Formula & Theory & Remark & Φ$_{m}$ of the separated electrode [eV] & Work of separation W$_{sep}$ without relaxation [J/m²] \\
\hline
amorphous Al$_{2}$O$_{3}$ covered by IrSi$_{3}$ & DFT (r2SCAN) & a learned potential made the glass & 4.72 & 1.57 \\